Simulation summary

Task: estimate the DFT-r2SCAN result for Y2HfN2Se2 [I41/acd].
Answer: heat of formation -2.01 eV/atom